{"compound": "amorphous indium gallium zinc oxide with an atomic ratio of In:Ga:Zn = 2:1:1", "system": "In atom (with a share of the trapped electrons; neighbours O at 2.17 and 2.23 Å; nearest metal Ga at 3.01 Å; 3.64 Å from the defect) at an O vacancy holding one H (charge -1; as H on metal; the missing O was bonded to 1 In and 2 Ga; nearest metals Ga at 1.8 Å, In at 2.1 Å, Ga at 2.7 Å, In at 3.2 Å and Zn at 3.3 Å)", "method": "HSE06 on r²SCAN geometries", "remark": "such values missed their lab check, which had only other elements; a learned potential made the glass; it may ionize in a larger cell; metals trap two of the electrons, and in HSE06 such forms are almost never as stable as charge +1; includes a lasting rearrangement of the glass", "¹¹⁵In quadrupolar coupling constant C_Q [MHz]": 300, "EFG asymmetry parameter η": 0.88}
{"compound": "amorphous indium gallium zinc oxide with an atomic ratio of In:Ga:Zn = 2:2:1", "system": "In atom (bonded to 5 O at 2.05 to 2.24 Å), defect-free, quenched sample 2", "method": "HSE06 on r²SCAN geometries", "remark": "such values missed their lab check, which had only other elements; a learned potential made the glass; the sign means little, as η is near 1", "¹¹⁵In quadrupolar coupling constant C_Q [MHz]": -163}
{"compound": "indium zinc oxide (amorphous, 5 In per 1 Zn)", "system": "In atom (bonded to 6 O; 3.93 Å from the defect) at an O vacancy holding one H (charge +1; as H on metal; the missing O was bonded to 3 In; nearest metals In at 2.1 Å, In at 2.3 Å, In at 2.5 Å, In at 3.1 Å and In at 3.2 Å)", "method": "HSE06 on r²SCAN geometries", "remark": "such values missed their lab check, which had only other elements; a learned potential made the glass", "¹¹⁵In quadrupolar coupling constant C_Q [MHz]": 100}
{"compound": "amorphous In-Ga oxide (In:Ga = 1:2)", "system": "In atom (bonded to 5 O; 2.58 Å from the defect) at interstitial H (charge +1; as a hydroxyl; nearest metals Ga at 2.5 Å, In at 2.6 Å, In at 2.6 Å, In at 2.9 Å and In at 2.9 Å)", "method": "DFT-r2SCAN", "remark": "such values missed their lab check, which had only other elements; a learned potential made the glass; includes a lasting rearrangement of the glass", "¹¹⁵In quadrupolar coupling constant C_Q [MHz]": -336, "EFG asymmetry parameter η": 0.42}
{"compound": "a-InGaZnO4 (cooling rate 270 K/ps)", "system": "In atom (bonded to 6 O at 2.11 to 2.27 Å), defect-free, quenched sample 1", "method": "HSE06 on r²SCAN geometries", "remark": "such values missed their lab check, which had only other elements; a learned potential made the glass", "¹¹⁵In quadrupolar coupling constant C_Q [MHz]": 284}
{"compound": "amorphous indium gallium zinc oxide with an atomic ratio of In:Ga:Zn = 1:1:2", "system": "In atom (bonded to 6 O at 2.09 to 2.27 Å), defect-free, quenched sample 1", "method": "DFT-r2SCAN", "remark": "such values missed their lab check, which had only other elements; a learned potential made the glass", "¹¹⁵In quadrupolar coupling constant C_Q [MHz]": 211, "EFG asymmetry parameter η": 0.32}
{"compound": "amorphous indium gallium zinc oxide with an atomic ratio of In:Ga:Zn = 5:1:3", "system": "In atom (bonded to 5 O at 2.03 to 2.27 Å), defect-free, quenched sample 4", "method": "DFT-r2SCAN", "remark": "such values missed their lab check, which had only other elements; a learned potential made the glass", "¹¹⁵In quadrupolar coupling constant C_Q [MHz]": -211, "EFG asymmetry parameter η": 0.75}
{"compound": "amorphous indium gallium zinc oxide with an atomic ratio of In:Ga:Zn = 3:1:2", "system": "In atom (bonded to 6 O at 2.05 to 2.48 Å), defect-free, quenched sample 5", "method": "r²SCAN with semicore states", "remark": "such values missed their lab check, which had only other elements; a learned potential made the glass", "¹¹⁵In quadrupolar coupling constant C_Q [MHz]": -297}
{"compound": "indium gallium oxide (amorphous, 3 In per 1 Ga)", "system": "In atom (bonded to 6 O; 3.88 Å from the defect) at interstitial H (charge -1; as H on metal; nearest metals In at 1.8 Å, In at 2.2 Å, In at 2.5 Å, In at 3.0 Å and In at 3.1 Å)", "method": "DFT-r2SCAN", "remark": "such values missed their lab check, which had only other elements; a learned potential made the glass; usually not the lowest form at this charge", "¹¹⁵In quadrupolar coupling constant C_Q [MHz]": -173, "EFG asymmetry parameter η": 0.24}
{"compound": "amorphous indium gallium zinc oxide with an atomic ratio of In:Ga:Zn = 3:1:1", "system": "In atom (bonded to 5 O; to 6 O without the defect; 2.66 Å from the defect) (the higher in coupling of 2 such) at an O vacancy (charge +2; the missing O was bonded to 4 In; nearest metals In at 2.4 Å, Ga at 2.4 Å, In at 2.6 Å, In at 2.7 Å and In at 2.7 Å)", "method": "DFT-r2SCAN", "remark": "such values missed their lab check, which had only other elements; a learned potential made the glass; the structure isn't a minimum in HSE06; the sign means little, as η is near 1", "¹¹⁵In quadrupolar coupling constant C_Q [MHz]": 306, "EFG asymmetry parameter η": 0.95}
{"compound": "amorphous In-Ga-Zn oxide (In:Ga:Zn = 10:1:1)", "system": "In atom (bonded to 6 O; 3.99 Å from the defect) at an O vacancy holding one H (charge +1; as H on metal; the missing O was bonded to 3 In; nearest metals In at 2.0 Å, In at 2.3 Å, In at 2.4 Å, In at 3.1 Å and In at 3.6 Å)", "method": "LAK on r²SCAN geometries", "remark": "such values missed their lab check, which had only other elements; a learned potential made the glass", "¹¹⁵In quadrupolar coupling constant C_Q [MHz]": 134}
{"compound": "indium gallium oxide (amorphous, 1 In per 1 Ga)", "system": "In atom (bonded to 6 O; 3.89 Å from the defect) at an O vacancy (charge 0; the missing O was bonded to 1 In and 3 Ga; nearest metals In at 1.5 Å, Ga at 1.6 Å, Ga at 2.7 Å, Ga at 2.7 Å and Ga at 3.1 Å)", "method": "LAK on r²SCAN geometries", "remark": "such values missed their lab check, which had only other elements; a learned potential made the glass; includes a lasting rearrangement of the glass", "¹¹⁵In quadrupolar coupling constant C_Q [MHz]": -181}
{"compound": "amorphous indium gallium zinc oxide with an atomic ratio of In:Ga:Zn = 4:2:3", "system": "In atom (bonded to 6 O at 2.09 to 2.25 Å) (the lower in coupling of 2 such), defect-free, quenched sample 2", "method": "LAK on r²SCAN geometries", "remark": "such values missed their lab check, which had only other elements; a learned potential made the glass", "¹¹⁵In quadrupolar coupling constant C_Q [MHz]": 85}
{"compound": "indium zinc oxide (amorphous, 2 In per 1 Zn)", "system": "In atom (bonded to 5 O at 2.08 to 2.27 Å), defect-free, quenched sample 2", "method": "r²SCAN with semicore states", "remark": "such values missed their lab check, which had only other elements; a learned potential made the glass", "¹¹⁵In quadrupolar coupling constant C_Q [MHz]": 313}
{"compound": "amorphous indium gallium zinc oxide with an atomic ratio of In:Ga:Zn = 2:3:1", "system": "In atom (bonded to 5 O; to 6 O without the defect; 2.83 Å from the defect) at an O vacancy holding one H (charge -1; as H on metal; the missing O was bonded to 2 In, 1 Ga and 1 Zn; nearest metals In at 1.5 Å, In at 1.8 Å, In at 2.6 Å, In at 2.8 Å and Ga at 3.4 Å)", "method": "LAK on r²SCAN geometries", "remark": "such values missed their lab check, which had only other elements; a learned potential made the glass; metals trap two of the electrons, and in HSE06 such forms are almost never as stable as charge +1", "¹¹⁵In quadrupolar coupling constant C_Q [MHz]": -219}
{"compound": "amorphous In2O3", "system": "In atom (bonded to 5 O; to 6 O without the defect; 2.74 Å from the defect) at interstitial H (charge -1; as a hydroxyl; nearest metals In at 2.6 Å, In at 2.7 Å, In at 2.7 Å, In at 3.2 Å and In at 3.2 Å)", "method": "LAK on r²SCAN geometries", "remark": "such values missed their lab check, which had only other elements; a learned potential made the glass; it may ionize in a larger cell; metals trap two of the electrons, and in HSE06 such forms are almost never as stable as charge +1; includes a lasting rearrangement of the glass", "¹¹⁵In quadrupolar coupling constant C_Q [MHz]": -266}
{"compound": "indium zinc oxide (amorphous, 1 In per 1 Zn)", "system": "In atom (bonded to 5 O; 2.74 Å from the defect) at an O vacancy holding one H (charge +1; as H on metal; the missing O was bonded to 3 In and 1 Zn; nearest metals Zn at 2.0 Å, In at 2.2 Å, In at 2.2 Å, In at 2.7 Å and Zn at 3.3 Å)", "method": "HSE06 on r²SCAN geometries", "remark": "such values missed their lab check, which had only other elements; a learned potential made the glass", "¹¹⁵In quadrupolar coupling constant C_Q [MHz]": -280}
{"compound": "amorphous indium gallium zinc oxide with an atomic ratio of In:Ga:Zn = 4:1:1", "system": "In atom (bonded to 6 O; 3.36 Å from the defect) at interstitial H (charge -1; as a hydroxyl; nearest metals Zn at 2.3 Å, Ga at 2.5 Å, In at 2.5 Å, Zn at 2.7 Å and Ga at 2.8 Å)", "method": "HSE06 on r²SCAN geometries", "remark": "such values missed their lab check, which had only other elements; a learned potential made the glass; it may ionize in a larger cell; metals trap two of the electrons, and in HSE06 such forms are almost never as stable as charge +1", "¹¹⁵In quadrupolar coupling constant C_Q [MHz]": -183}
{"compound": "amorphous indium gallium zinc oxide with an atomic ratio of In:Ga:Zn = 1:1:4", "system": "In atom (bonded to 5 O; 3.95 Å from the defect) at an O vacancy holding one H (charge +1; as H on metal; the missing O was bonded to 1 In and 3 Zn; nearest metals Zn at 1.9 Å, Zn at 1.9 Å, Zn at 1.9 Å, In at 2.4 Å and Zn at 3.4 Å)", "method": "DFT-r2SCAN", "remark": "such values missed their lab check, which had only other elements; a learned potential made the glass", "¹¹⁵In quadrupolar coupling constant C_Q [MHz]": 129, "EFG asymmetry parameter η": 0.88}
{"compound": "amorphous In-Ga-Zn oxide (In:Ga:Zn = 5:1:6)", "system": "In atom (bonded to 5 O; 3.55 Å from the defect) at an O vacancy holding two H (charge 0; as two H on metals; the missing O was bonded to 1 In, 1 Ga and 1 Zn; nearest metals Zn at 1.9 Å, Ga at 1.9 Å, In at 2.3 Å, Zn at 3.4 Å and Zn at 3.5 Å)", "method": "LAK on r²SCAN geometries", "remark": "such values missed their lab check, which had only other elements; a learned potential made the glass", "¹¹⁵In quadrupolar coupling constant C_Q [MHz]": 129}